* trigonal InGa2N2As in P3m1, No. 156: HSE06 hybrid DFT electronic DOS in a window of about ±0.2 eV centered on the Fermi energy 0.070 states/eV per atom
* tetragonal WPtAl in P4/nmm, No. 129: GGA-PBEsol electronic DOS in a window of about ±0.2 eV centered on the Fermi energy 0.401 states/eV per atom, direction-averaged Drude plasma frequency 5.383 eV, intraband plasma energy for polarisation parallel to the basal plane 6.118 eV, product of resistivity and electron mean free path, averaged over directions 12.60 10⁻¹⁶ Ω m², ab-plane ρ × λ 9.732 10⁻¹⁶ Ω m², c-axis resistivity scaling figure of merit (ρ0λ) 30.64 10⁻¹⁶ Ω m²